Vacancy-assisted Zn migration in MoP in P-6m2, #187 (substitutional on the Mo site, paired with V_Mo) was studied in PBEsol on r2SCAN geometries (remark: not checked against measurements; a structure wasn't relaxed in its final electronic state; a saddle isn't fully relaxed; activation energies built on it missed their lab check), where its E_m in the (001) plane equals 3.98 eV, its upper bound on the 3D migration barrier equals 5.72 eV and its E_saddle,max (solute hops) − E_min (solute–vacancy pair) equals 3.98 eV.

Within RPBE on rescaled r2SCAN geometries, the Ni_Cu–P_Cu defect pair in Cu in Fm-3m, #225 (supercell with 108 lattice sites) (remark: the same calculation in r2SCAN missed its lab check on indium's pairs in Cu and Ag) is found to have a binding energy E_b in the most energetically favorable arrangement identified (positive values indicate attraction) of 0.133 eV.

A Pd-for-Ti substitution (PdTi) in rutile TiO2 (spin-polarized, total moment 0 μB at charge state 0 and 1 μB at charge state -1) was studied in DD-r2SCAN (remark: depends on the cell's size; such values missed their lab check), where its emission bandwidth at 0 K for electron capture by a center of charge 0 equals 0.52 eV.

A C–In defect pair (CGe–InGe) in diamond-cubic Ge in Fd-3m, #227 (at the measured lattice, charge -1, C3v symmetry, local vibrational mode: the highest of 2, 2-fold degenerate) was studied in r²SCAN, where its harmonic frequency equals 545 1/cm, its vibrational wavenumber in the harmonic approximation using a cell with 64 sites and a single k point equals 534 1/cm and its ω_harm (¹²C → ¹³C at the defect's C) equals 525 1/cm.

An In atom (bonded to 5 O and 1 H; to 5 O without the defect; 2.03 Å from the defect) at interstitial H (charge -1; as H on metal; nearest metals In at 1.9 Å, In at 2.0 Å, Ga at 2.7 Å, In at 3.2 Å and In at 3.2 Å) in amorphous ternary oxide containing indium and gallium in a mole ratio of 3 to 1 was studied in LAK on r2SCAN geometries (remark: such values missed their lab check, which had only other elements; a learned potential made the glass; usually not the lowest form at this charge; includes a lasting rearrangement of the glass), where its ¹¹⁵In nuclear quadrupole coupling constant (C_Q) equals -251 MHz.

Within r²SCAN, a Ga atom (neighbours O at 1.83, 1.84, 1.84 and 1.88 Å; nearest metal Ga at 2.77 Å; 2.72 Å from the defect) at an O vacancy holding one H (charge 0; as H on metal; the missing O was bonded to 2 In and 2 Zn; nearest metals Zn at 1.7 Å, Zn at 1.8 Å, Ga at 2.7 Å, In at 2.7 Å and Ga at 3.3 Å) in amorphous InGaZnO4 (cooled at 270 K/ps) (remark: not checked against measurements; a learned potential made the glass; it may ionize in a larger cell; this method's Ga and In couplings were 30 to 70% too small in two measured radicals; the isotropic part lacks core polarization; this form is never the stable one in HSE06) is found to have an a_iso for ⁶⁹Ga of 104 MHz, a ⁶⁹Ga hyperfine tensor eigenvalue closest to zero of 100 MHz, an intermediate-magnitude principal value of the ⁶⁹Ga hyperfine tensor of 100 MHz and a ⁶⁹Ga hyperfine coupling A_zz (largest-magnitude principal value) of 112 MHz.

An O atom (bonded to 3 Hf at 2.11 to 2.25 Å and 1 Ta at 2.23 Å; 3.8 Å from the defect's centre; 2.2 Å into the monoclinic HfO2(001) from the electrode's outer plane) at an O vacancy (2.1 Å into the monoclinic HfO2(001) from the electrode's outer plane) in a stack of monoclinic HfO2(001) between TaC(001) electrodes was studied in PBEsol ΔSCF on r2SCAN geometries (remark: atoms' shifts narrowly missed their lab check; one small model of the interface; the stack has a lower, rebuilt form; atoms move off their sites; the shift's zero is unsure by a few tenths of an eV), where its O 1s CLS vs. the average BE 3–5.5 Å from the metal in defect-free m-HfO2(001) equals -0.21 eV, its O 1s initial-state BE shift relative to the average for atoms between 3 and 5.5 Å from the metal in pristine monoclinic HfO2(001) equals 0.26 eV and its final-state term of ΔE_B(O 1s) relative to the mean E_B at 3–5.5 Å from the metal in defect-free monoclinic HfO2(001) equals -0.47 eV.

An O atom (bonded to 2 Si at 1.62 to 1.63 Å with an angle of 151°; 2.3 Å from the defect's centre; 0.3 Å into the amorphous Si4O5N2 from the interface) at interstitial H (charge +1; 1.3 Å into the Si from the interface) in a stack of Si4O5N2/Si(001) stack was studied in HSE06 ΔSCF (remark: atoms' shifts narrowly missed their lab check; one small model of the interface), where its oxygen 1s binding energy minus its average over the interior of the amorphous Si4O5N2 lacking the defect equals -0.07 eV.

Within r2SCAN on HSE06 geometries, an Al–Al defect pair (AlY–AlY) in C-type Y2O3 (charge +1, spin 1/2, on the Y site with 6 O at a mean 2.28 Å and the Y site with 6 O at a mean 2.28 Å, about C1 symmetry, nucleus: O with 1 Al at 1.97 Å and 2 Y at 2.50 to 2.52 Å, with the most spin) (remark: a lower, rearranged state exists) is found to have a C_Q(¹⁷O) of -12.3 MHz and a site spin magnetisation (Voronoi-cell integration) of 0.761 electrons.

Within HSE, V_Ga near the interface of HfO2 with the (0001) face of GaN (interface 2: N-polar GaN(000-1) against HfO2, site 1.6 Å into GaN with 4 N neighbours) (remark: one site in one model; includes a wider rearrangement of the stack; not converged with the cell's size; this method missed its lab check) is found to have an effective correlation energy U (negative for negative-U behavior), charge state +2 of 0.53 eV, an effective correlation energy U (negative for negative-U behavior), charge state +1 of 0.46 eV, an effective correlation energy U (negative for negative-U behavior), charge state 0 of 0.47 eV, an effective correlation energy U (negative for negative-U behavior), charge state -1 of 1.06 eV and an effective correlation energy U (negative for negative-U behavior), charge state -2 of -1.88 eV.

Within HSE, B on Si's site with added H near the interface of pseudomorphic Si0.75Ge0.25 on Si(001) (Si0.75Ge0.25 side of interface 1, d = 3.4 Å) (remark: one site in one model; not checked against measurements) is found to have a H BE w.r.t. isolated atom (Fermi level at Si0.75Ge0.25 VB maximum, positive = bound) of 2.01 eV, a H removal energy referenced to the free atom at E_F = (E_c + E_v)/2 of Si0.75Ge0.25 (positive if bound) of 1.56 eV and an energy released on binding a free H atom with the Fermi level at the bottom of the Si0.75Ge0.25 conduction band of 1.10 eV.

Within r²SCAN, a missing aluminum atom at the arsenic-terminated core of the 30° Shockley partial in AlAs in F-43m, #216 (Burgers vector 1/6⟨112⟩, line along ⟨110⟩, glide plane (111), core structure: glide set, with its core atoms paired along the line, one defect per 16.1 Å of line) (remark: this method missed its lab check in Si) is found to have a segregation energy to the dislocation for charge state 0, sign chosen so that positive means attraction of 1.12 eV.

Within HISS, a single oxygen vacancy flanked by 2 N that substitute for 2 O, near the interface of amorphous La2O3 on amorphous SiO2 (in the amorphous La2O3, 0.5 Å away from interface 1) (remark: one site in one model; involves a charge at which the stack's own anions bond to each other; the same calculation in HSE06 missed its lab check) is found to have an E(+3/+2) − E_V, with E_V of amorphous La2O3 of 0.43 eV and an E(+2/0) − E_V, with E_V of amorphous La2O3 of 1.78 eV.

A Zn atom (bonded to 4 O; 3.57 Å from the defect) at an O vacancy holding two H (charge 0; as two H on metals; the missing O was bonded to 1 In and 3 Zn; nearest metals Zn at 1.8 Å, In at 1.8 Å, Zn at 2.2 Å, Zn at 2.7 Å and In at 3.2 Å) in amorphous ternary oxide containing indium and zinc in a mole ratio of 1 to 2 was studied in r²SCAN (remark: not checked against measurements; a learned potential made the glass; with the core hole its sign may differ), where its Zn 1s binding energy shift in the initial-state approximation, relative to the Zn mean in the pristine film equals 0.10 eV and its Zn 1s BE shift (initial state only, same atom, defective minus pristine) equals -0.12 eV.

carbon-doped cubic BN (space group F-43m), 3.12% N-site substitution, 2.7×10²¹ cm⁻³ (periodic doping, neutral charge state, lattice vectors held at pristine r2SCAN values, -43m symmetry at the dopant, SOC off) was studied in r²SCAN (remark: the same calculation in HSE06 missed its lab check; another form is close in energy, and other methods may prefer it), where its calculated host band gap change from the same number of free holes alone (jellium countercharge, no dopant atoms) equals 0.053 eV, its optical mass of the pristine host at the same hole density with compensating jellium equals 0.729 m₀ and its unscreened intraband plasma energy ħω_p of the undoped host cell charged with an equal number of holes in jellium equals 2.24 eV.

Within r²SCAN, a Si–vacancy defect pair (SiAs–VGa) in ZB GaAs (spin-polarized, total moment 0 μB at charge state 0 and 1 μB at charge state -1) (remark: it has rearranged away from the named sites; the same atoms are lower as another defect; one charge is never the lowest (negative U); this method missed its lab check) is found to have a (-/0) level relative to the valence band maximum of 0.26 eV and a (-/0) level's depth below the conduction band minimum of 0.70 eV.